Compound  Space group  System  Functional  Work function Φ [eV]
Au5Cu6Zn  Immm  (001) surface, 17.7 Å film  r2SCAN  4.75